Zn2CdSTe2 (C222, No. 21); LDA; DOS near E_F (about ±0.4 eV): 0.054 states/eV per atom
Al3PtNb2 (R-3m, No. 166); r²SCAN; DOS near E_F (about ±0.4 eV): 0.474 states/eV per atom; G_H: 117.2 GPa; Young's modulus (Voigt–Reuss–Hill average): 289.1 GPa; C11: 320.4 GPa; C12: 85.90 GPa; C13: 112.8 GPa